PBEsol run on orthorhombic yttrium monosilicide (YSi) in Cmcm, vacancies created by randomly removing Y atoms, Y-site fraction 12%, overall site fraction 6.2/100 finished: typical nearest-neighbour Y–Y separation = 3.49 Å, typical nearest-neighbor distance from Y to Si = 2.90 Å, typical nearest-neighbour Si–Si separation = 2.43 Å